First-principles data

a free-standing (101) slab of tetragonal (P42/nmc) HfO2 with 5 cation layers (hkl in the 3.6 × 3.6 × 5.2 Å cell setting, 2 H2O/45 Å² adsorbed on each face) was studied in r²SCAN on r²SCAN+rVV10 geometries (remark: not checked against measurements; it may have no barrier to the lower form; only metastable), where its energy measured from the monoclinic (P21/c) bulk and a reservoir of free H2O at 0 K equals 217.7 meV per cation.
one Co atom adsorbed on the Ru(0001) slab with an applied equibiaxial tensile strain of 1.5% was studied in r²SCAN+rVV10 (remark: this method missed its lab check on metal adatoms), where its ΔE_ads from the free atom (negative = exothermic) equals -4.111 eV.
Within rev-vdW-DF2, the TaNCl3(a) → TaCl3(a) + N(a) step on an ε-TaN(10-11) slab terminated by N (remark: the saddle is mainly another motion than the bond's breaking) is found to have a dTS(Ta-N), breaking bond of 3.63 Å, a ν‡ (magnitude of the imaginary frequency, fixed slab) of 44 cm⁻¹, a net atomic Bader charges summed over the adsorbate in the transition state of -1.21 e and a zero-point energy correction to the forward activation energy of -0.02 eV.
Within ωB97X-D3(BJ), the product complex for the gas-phase ligand-exchange reaction WF6 + AlCl3 → WClF5 + AlCl2F (calculated as a singlet) is found to have an Al-F internuclear distance for the bond formed in going from reactants to products of 1.77 Å and a Mayer bond order of the Al–F bond formed in the reaction of 0.68.
SiC (silicon carbide) (space group No. 186) (4H, tensile loading ∥ [2-1-13], uniaxial stress state) was studied in DFT-r2SCAN, where its lateral strain ε_lat normal to the plane containing the load axis and [01-10] at 1% longitudinal tensile strain equals -0.1 %, its lateral strain ε_lat normal to the plane containing the load axis and [01-10] at 2.5% longitudinal tensile strain equals -0.4 %, its lateral strain ε_lat normal to the plane containing the load axis and [01-10] at 5% longitudinal tensile strain equals -0.7 %, its lateral strain ε_lat normal to the plane containing the load axis and [01-10] at 7.5% longitudinal tensile strain equals -1.0 %, its lateral strain ε_lat normal to the plane containing the load axis and [01-10] at 10% longitudinal tensile strain equals -1.4 % and its lateral strain ε_lat normal to the plane containing the load axis and [01-10] at 12.5% longitudinal tensile strain equals -1.7 %.
O-site Se in α-quartz silica (space group No. 154) (charge -1, spin 1/2, about C1 symmetry, nucleus: O with 2 Si at 1.60 to 1.61 Å, 3.47 Å from the atom with the most spin) was studied in PBEsol on HSE06 geometries (remark: this charge is never the stable one), where its ¹⁷O hyperfine coupling (Axx + Ayy + Azz)/3 equals -15.7 MHz, its ¹⁷O axial hyperfine parameter b with A∥ = a + 2b equals -0.68 MHz, its ¹⁷O NQCC equals -5.10 MHz and its atomic spin population (Voronoi partitioning) equals 0.023 electrons.
Within DFT-r2SCAN, silicon-doped Hf0.5Zr0.5O2 in the polar Pca2_1 phase, Si on 6.25% of cation sites ((001) layer strained biaxially by -3%, random alloy modelled by a single Hf15Zr15Si2O64 SQS, no domain walls, long axis as 1 and polarization direction as 3, fluorite taken as the nonpolar reference) (remark: not checked against measurements) is found to have a stiffness matrix element C44 of 91 GPa, a stiffness matrix element C55 of 97 GPa and a stiffness matrix element C66 of 131 GPa.
Within LAK on r²SCAN geometries, an O atom (bonded to 1 In and 3 Zn; 2.67 Å from the defect) at interstitial H (charge -1; as H on metal; nearest metals Zn at 1.6 Å, Zn at 1.9 Å, In at 2.9 Å, Zn at 3.0 Å and Zn at 3.0 Å) in amorphous In-Zn oxide (In:Zn = 1:3) (remark: such values missed their lab check; a learned potential made the glass; usually not the lowest form at this charge) is found to have a NQCC C_Q for ¹⁷O of -2.47 MHz.
the S–Ta pair (neutral atoms, isolated) (b = 0 trajectory on the lowest electronic state found, as a function of relative translational energy) was studied in scalar-relativistic Hartree-Fock (remark: not checked against measurements; lacks spin-orbit coupling, which matters here), where its distance of closest approach at 1 eV equals 1.746 Å, its distance of closest approach at 3 eV equals 1.682 Å, its distance of closest approach at 10 eV equals 1.539 Å, its distance of closest approach at 30 eV equals 1.335 Å, its distance of closest approach at 100 eV equals 1.058 Å and its distance of closest approach at 300 eV equals 0.816 Å.
An O atom (bonded to 1 In, 1 Ga and 2 Zn; 3.71 Å from the defect) at interstitial H (charge -1; as a hydroxyl; nearest metals Zn at 2.6 Å, In at 2.6 Å, In at 2.7 Å, Ga at 3.0 Å and In at 3.4 Å) in a-InGaZnO4 obtained at a quenching rate of 270 K ps⁻¹ was studied in DFT-r2SCAN (remark: such values missed their lab check; a learned potential made the glass; metals trap two of the electrons, and in HSE06 such forms are almost never as stable as charge +1; the sign means little, as η is near 1), where its NQCC C_Q for ¹⁷O equals -3.52 MHz and its asymmetry parameter η of the electric field gradient tensor equals 0.98.
a near-interface Ga dangling bond with three N back-bonds at SiO2/GaN(1-100) (0.7 Å into the GaN from interface 1, total charge 0, reaction: Ga• + H2 → Ga-H + H) was studied in HISS (remark: one path at one site in one model; the end was held apart, and is no minimum; not checked against measurements), where its energy change of the reaction (products minus reactants) equals 0.93 eV.
Within a collision-limit estimate on ωB97M(2)//PBE0-D3(BJ) with Lindemann falloff, the gas-phase reaction Al(CH2CHCH2)(N(CH3)2)2 → Al(CH2CHCH2)(N(CH3)2) + N(CH3)2 (remark: not checked against measurements) is found to have a log k upper limit (base 10, k in s⁻¹) at 300 °C and 100 Pa N2 of -16.5.
Interstitial C in tetragonal BaTiO3 (space group P4mm) was studied in DFT-r2SCAN (remark: the perfect host is probably unstable at 0 K), where its Bader charge of the C atom in charge state +4 equals 2.25 e, its Bader charge of the C atom in charge state +2 equals 1.34 e, its Bader charge of the C atom in charge state 0 equals 0.28 e, its Bader charge of the C atom in charge state -1 equals -0.17 e and its Bader charge of the C atom in charge state -2 equals -0.22 e.
Within HSE06 on r²SCAN geometries, an O atom (bonded to 2 In, 1 Ga and 1 Zn; 3.20 Å from the defect) at an O vacancy holding one H (charge -1; as H on metal; the missing O was bonded to 2 In and 2 Zn; nearest metals In at 1.7 Å, Zn at 1.9 Å, Zn at 2.0 Å, Zn at 2.6 Å and Zn at 3.3 Å) in a-InGaZnO (In:Ga:Zn = 1:1:2) (remark: such values missed their lab check; a learned potential made the glass; it may ionize in a larger cell; metals trap two of the electrons, and in HSE06 such forms are almost never as stable as charge +1; includes a lasting rearrangement of the glass) is found to have a NQCC C_Q for ¹⁷O of 2.35 MHz.
the reaction Al(CH3CH(CH2)CH3)2(CH3)* → Al(CH3CH(CH2)CH3)(CH3)* + CH3CH(CH2)CH3* on Al-terminated γ-TiAl(110) was studied in rev-vdW-DF2 (remark: this method puts whole depositions too far uphill), where its reaction energy for separately adsorbed reactants and products equals -0.18 eV.
The etch step (*Si)2(*SiH)SiBr + HBr(g) → (*Si)2SiBr2 + *SiH2 (HBr breaking the Si-Si dimer bond) on Si(100)-(2×1), with one H on each dimer atom (1.18 nm² cell) was studied in r²SCAN+rVV10, where its zero-point energy correction to the reaction energy relative to the separated reactants equals 0.08 eV.
Within DFT-r2SCAN, interstitial F at the (101) twin boundary in C54 TiSi2 (Γ = 1/0.80 atoms/nm², orthorhombic axes labelled so that a < b < c) (remark: not checked against measurements) is found to have a segregation energy at the most stable site, relative to an interstitial site in bulk TiSi2 (negative = favourable) of -0.33 eV.
The reaction Si-O + NH3 → Si-NH2 + H-O of one molecule with one Si-O bond in Si36F8O68 model of FSG (SiOF) containing 7 atom % F (initial adsorbate-free structure, one representative bond, r = 1.62 Å, attacked atom Si (neighbors O ×4), leaving atom O (neighbors Si ×2, bond angle 142°)) was studied in r²SCAN+rVV10 (remark: the glass is a bond-switching model), where its Bader charge on the attacked Si atom equals 3.28 e and its Bader charge of the leaving oxygen equals -1.63 e.
Al-site Hg in w-aluminum nitride (spin magnetic moments of 1 and 0 μB in charge states 0 and -1, respectively) was studied in DFT-HSE06 (remark: such values missed their lab check), where its PL band width W(0 K) for electron capture by the 0 state equals 0.43 eV and its emission FWHM at 0 K for hole capture in charge state -1 equals 0.41 eV.
Within scalar-relativistic ωB97M-V, the Cl–W pair (neutral atoms, isolated) (lowest-lying state found, measured from the free-atom dissociation limit) (remark: not checked against measurements) is found to have an interatomic potential at 0.3 Å of 7338.0 eV, an interatomic potential at 0.35 Å of 4904.5 eV, an interatomic potential at 0.4 Å of 3393.0 eV, an interatomic potential at 0.45 Å of 2388.6 eV, an interatomic potential at 0.5 Å of 1711.8 eV and an interatomic potential at 0.6 Å of 939.6 eV.
Within ωB97M-V//ωB97X-D3(BJ), the gas-phase fragmentation of AlH2(NH2)⁺ to H⁺ and neutral AlH(NH2) (remark: not checked against measurements) is found to have an energy change on dissociation at 0 K of 7.69 eV.
Within ωB97M-V/C-PCM//B3LYP-D4 with no outer waters, the aqueous equilibrium [Cu(H2O)6]²⁺ + CH5N ⇌ [Cu(CH5N)(H2O)5]²⁺ + H2O (ligand, in any protonation state: methylamine) (remark: the same calculation in ωB97M-V/SMD missed its lab check) is found to have a lg K for complex formation at 25 °C of 8.2.
wurtzite-structure Ga0.75Sc0.25N with 33.3% of its cation sites occupied by Al (zero external stress, random alloy modelled by one Ga20Al16Sc12N48 SQS, no domain walls) was studied in DFT-PBEsol (remark: the same calculation in r2SCAN+rVV10 missed its lab check), where its piezo coefficient d33 equals 12.1 pm/V, its piezo coefficient d31 equals -4.7 pm/V, its piezo coefficient d15 equals -3.3 pm/V and its d33,f (clamped film, along c) equals 7.54 pm/V.
Within ωB97M-V//ωB97X-D3(BJ), gaseous SiPhF3 (name: trifluoro(phenyl)silane) is found to have a C 2p character of the orbital vacated on vertical ionization of 98 % and an rms radius of the orbital vacated by ionization without geometry relaxation of 1.8 Å.
gaseous SnMe3(CF3)⁻ (doublet, anion of: trimethyl(trifluoromethyl)tin) was studied in ωB97X-D3(BJ) (remark: the ion is at best metastable), where its shortest central atom–ligand distance d(Sn–C) equals 2.182 Å, its longest Sn(center)–C(ligand) distance equals 2.423 Å, its smallest C–Sn–C bond angle equals 91 ° and its largest angle subtended at Sn by two C atoms equals 168 °.
Within PBE0-D3(BJ)//ωB97X-D3(BJ), F⁻ formation from gaseous C2H5F by electron-induced ion-pair dissociation, leaving C2H5⁺ (parent molecule: fluoroethane) (remark: not checked against measurements) is found to have a thermochemical onset at 0 K of 9.63 eV.
Within LC-ωPBE-D3(BJ)/SMD//B3LYP-D4, the aqueous cleavage of the Ge-Ge bond of Ge(GeH3)(OH)2-GeH3 (a cluster model of germanium) by HF with acetic acid (with 3 extra water molecules treated explicitly, 1 mol L⁻¹ preassembled etchant, via an associative pathway) (remark: this method missed its lab check; the change with temperature is unreliable; ωB97M-V's barriers for Ge and SiGe are far above those from measured etch rates) is found to have a decadic logarithm of the Eyring–Polanyi rate per bond in s⁻¹ at 80 °C with the pre-formed etchant complex at 1 mol dm⁻³ of -9.9.
[Mn(OH)4]²⁻ dissolved in water (tetrahedral, sextet) was studied in ωB97M-V/SMD//B3LYP-D4 with no outer waters, where its highest occupied molecular orbital (HOMO) energy equals -7.702 eV, its ε_LUMO (orbital may be diffuse) equals 0.874 eV, its implicit solvation energy equals -947.8 kJ/mol and its total dipole moment (COM origin) equals 4.83 D.
Within HSE06//r²SCAN+rVV10, the reaction O(surface) + Br2(g) → 2 Br(surface) + 1/2 O2(g) on reconstructed clean β-Ga2O3(010) surface after replacement of 2.9 O atoms per nm² with 2 Br each (surface area of 1.37 nm² per cell) (remark: not checked against measurements; a rebuilt layer, which a real surface needn't reach) is found to have an average reaction energy from zero to this coverage of -0.83 eV.
Within scalar-relativistic r²SCAN, the C–In pair (neutral atoms, isolated) (for the lowest state found, signed by the polarity of the indium end) is found to have a net electric dipole at a pair distance of 0.45 Å of -2.81 D, a net electric dipole at a pair distance of 0.5 Å of -2.27 D, a net electric dipole at a pair distance of 0.6 Å of -1.62 D, a net electric dipole at a pair distance of 0.7 Å of -1.34 D, a net electric dipole at a pair distance of 0.8 Å of -0.92 D and a net electric dipole at a pair distance of 0.9 Å of -0.36 D.
The reaction SiMe3(NMe2) → SiC4H12N* + CH3* (SiMe3(NMe2) = (dimethylamino)trimethylsilane) on clean a-Al2O3 surface (cell footprint 1.11 nm², gas pressure set to 10 Pa) was studied in transition-state theory on r²SCAN+rVV10 (remark: this method missed its lab check on sticking probabilities; one patch of a glass that a learned potential made; with estimated vibrations), where its Arrhenius activation energy of the surface reaction starting from the adsorbed state at 250 °C equals 0.94 eV, its lg(A/s⁻¹) for the forward reaction of the adsorbed reactant, T = 250 °C equals 12.1, its log10 of the surface reaction rate constant relative to the adsorbed state, k in s⁻¹, T = 250 °C equals 3.0, its base-10 logarithm of the reverse rate coefficient in s⁻¹ at 250 °C equals -4.3 and its log10 γ (γ = reaction probability per collision) at 250 °C equals 0.0.
Within r²SCAN+rVV10//rev-vdW-DF2, the reaction CHCHCHCHCC* → CHCCHCHCC* + H* on Mo(110) (remark: not checked against measurements) is found to have a reaction energy for separately adsorbed reactants and products of -0.95 eV.